Simulation summary

Pt at the Σ19 (116) symmetric tilt grain boundary about [1$\bar{1}$0] in bcc Mo (A = 0.61 nm² per solute) was studied in r2SCAN (remark: not checked against measurements), where its free surface segregation energy E$_{seg}$ (bulk Mo substitutional reference, as-cleaved solute site, exothermic negative) equals -1.85 eV. Within r2SCAN, Mn segregant at the N-terminated Mo(110)/TiN(111) coincidence interface (solute coverage 1 atom per 0.98 nm², 14:13 coincidence cell, 0.8° rotation, TiN strained 0.2% and -2.7%) (remark: not checked against measurements; an idealized interface, with no sites tried inside the TiN; the fracture surfaces are metastable) is found to have a free-surface segregation energy of a solute from a substitutional site in bulk Mo to the TiN fracture surface (negative if bound) of -2.22 eV. Within r2SCAN+rVV10, Ta at the coincidence interface of Mo(110) with two sheets of graphene (one solute atom per 1.12 nm², matched at 16:22 surface cells, rotated by 6.2°, graphene strained by -0.1% and -2.6%) (remark: not checked against measurements; an idealized interface, with no sites tried inside the graphene) is found to have an E$_{seg}$,FS (solute, bulk Mo substitutional site to Mo fracture surface, negative if bound) of -0.03 eV. Within r2SCAN, Sn at the coincidence interface of Mo(110) with Ta-terminated WC-type TaN(0001) (one solute atom per 1.05 nm², matched at 15:14 surface cells, rotated by 0.4°, TaN strained by 1.4% and -0.7%) (remark: not checked against measurements; an idealized interface, with no sites tried inside the TaN; the host has moments that may be an artifact) is found to have an E$_{seg}$,FS (solute, bulk Mo substitutional site to Mo fracture surface, negative if bound) of -2.44 eV.